Calculated properties

According to PBEsol+DMFT, the (11-20) facet of TlCoBiCl6 [P312, No. 149] (6.7 Å thick) has a maximum long-time d-shell magnetic moment in the paramagnetic phase of 2.882 Bohr magnetons and an instantaneous d-shell moment (maximum over sites) of 2.903 Bohr magnetons.
According to PBEsol+DMFT, a neutral vacancy on the La sublattice in La2NiGeO6 [C2/m, No. 12] (periodic cell with 30 atoms) (remark: not the ground state) has a maximum long-time d-shell magnetic moment in the paramagnetic phase of 0.985 Bohr magnetons and an instantaneous d-shell moment (maximum over sites) of 1.393 Bohr magnetons.
At the PBEsol+DMFT level, a neutral vacancy on the Fe sublattice in FeAsO4 (iron(III) arsenate) [C2, No. 5] (periodic cell with 24 atoms) shows a maximum long-time d-shell magnetic moment in the paramagnetic phase of 4.654 Bohr magnetons and an instantaneous d-shell moment (maximum over sites) of 4.686 Bohr magnetons.
According to PBEsol+DMFT, Sr substituting for Rb (12-fold site) in Rb3CrH6 [Fm-3m] (1 in 12) has a maximum long-time d-shell magnetic moment in the paramagnetic phase of 3.300 Bohr magnetons and an instantaneous d-shell moment (maximum over sites) of 3.486 Bohr magnetons.
At the PBEsol+DMFT level, Pb2VO4 [I4/mmm, No. 139] shows a maximum long-time d-shell magnetic moment in the paramagnetic phase of 0.713 Bohr magnetons, an instantaneous d-shell moment (maximum over sites) of 1.593 Bohr magnetons and a quasiparticle mass enhancement of 2.122.
At the PBEsol+DMFT level, a sheet of VSn2Se6 [R-3] (2 layers) (remark: not the ground state) shows a maximum long-time d-shell magnetic moment in the paramagnetic phase of 0.408 Bohr magnetons, an instantaneous d-shell moment (maximum over sites) of 1.874 Bohr magnetons and a quasiparticle mass enhancement of 1.279.
According to PBEsol+DMFT, a substitutional Sc impurity at the Ga site in MAX-phase V2GaC (site fraction 1/8) has a maximum long-time d-shell magnetic moment in the paramagnetic phase of 0.197 Bohr magnetons and an instantaneous d-shell moment (maximum over sites) of 1.802 Bohr magnetons.
At the PBEsol+DMFT level, TiS [P-6m2] shows a maximum long-time d-shell magnetic moment in the paramagnetic phase of 0.071 Bohr magnetons and an instantaneous d-shell moment (maximum over sites) of 1.587 Bohr magnetons.